{"formula": "SrCaF2", "sg": "R-3m", "xc": "SOGGA", "density of states within about 0.2 eV of the Fermi level [states/eV per atom]": 0.246, "mean Fermi velocity [10⁵ m/s]": 2.777}